r²SCAN+rVV10 gives bulk o-Hf0.5Zr0.5O2 (space group Pca2_1) (ordered alloy, at -2% biaxial strain in its (111) plane) (remark: not checked against measurements) a spontaneous polarization normal to (111) (counted from cubic fluorite) of 35.7 μC/cm².